crystal	space group	case	functional	density of states N(E) averaged over approximately E_F ± 0.2 eV [states/eV per atom]	Fermi velocity averaged over the Fermi surface [10⁵ m/s]	strain energy per atom [meV per atom]
D022-TiGa3	I4/mmm	+1.6% biaxial strain in the (100) plane	GGA-PBEsol	0.347	5.680	4.150